Simulation summary

compound & symmetry & system & method & remark & result & observed \\
\hline
YPdGeSi & Cmcm & - & r2SCAN+rVV10 & - & G-modulus 41 GPa; E-modulus 111 GPa & - \\
Ti$_2$MnNi$_3$Sb$_3$ & C2, no. 5 & - & r2SCAN meta-GGA & - & G-modulus 66 GPa; E-modulus 169 GPa & - \\
Sc$_2$NbC$_3$ & Immm, no. 71 & (141) face & r2SCAN meta-GGA & - & surface energy 1.6 J/m² & - \\
Sn4Ge25 & I-4 & - & r2SCAN meta-GGA & - & volume 24 Å3/atom & - \\
ThTc$_3$C & Pm-3m, no. 221 & - & r2SCAN+rVV10 & - & density 11.77 g/cm³; E$_{compound}$ − E$_{competing}$ phases 158 meV atom⁻¹; atomisation energy per atom 6.87 eV/atom; electronic density of states at the Fermi level N(E$_F$) 0.84 per eV per atom & - \\
CsInSb$_4$ & C2, no. 5 & - & HSE06 hybrid DFT & - & theoretical band gap E$_g$ 1.6 eV & - \\
Ba$_3$Sb$_2$ (tribarium diantimonide) & Fddd, no. 70 & - & HSE06 hybrid DFT & - & formation energy from the elements -1.1 eV/atom & Ba3Sb2 (phase not stated): formation enthalpy -733 kJ/mol \\
La$_4$Ir$_6$O$_{19}$ & I23, no. 197 & (301) face & r2SCAN meta-GGA & may be polar & surface energy 1.5 J/m² & - \\
Be$_2$SiC$_2$ & P4$_2$/nmc, no. 137 & - & time-dependent r2SCAN & - & main EELS peak energy (TDDFT) 22.8 eV & - \\
ScMgPt$_2$ & Fm-3m, no. 225 & - & r2SCAN meta-GGA & - & volume 17 Å3/atom & - \\
Pd$_2$PtGe$_6$ & P4/mbm, no. 127 & non-spin-polarized & r2SCAN meta-GGA & - & volume 18 Å3/atom & - \\
TlYNi2O7 & Imma & - & r2SCAN+U & - & density 7.36 g/cm³; E$_{compound}$ − E$_{competing}$ phases 78 meV atom⁻¹ & - \\
KAl3SnP4 & P3m1 & (11-20) surface & r2SCAN+rVV10 & - & workfunction 4.2 eV & - \\
YPaO$_4$ & I4$_1$/amd, no. 141 & (112) face & r2SCAN meta-GGA & - & surface energy 0.9 J/m² & - \\
SrTaO2N & Cc & - & r2SCANh & - & formation energy from the elements -2.7 eV/atom & - \\
CsCl-type LuCu & - & - & r2SCAN+rVV10 & - & density 10.58 g/cm³; E$_{compound}$ − E$_{competing}$ phases -52 meV atom⁻¹; atomisation energy per atom 4.64 eV/atom; electronic density of states at the Fermi level N(E$_F$) 0.46 per eV per atom & - \\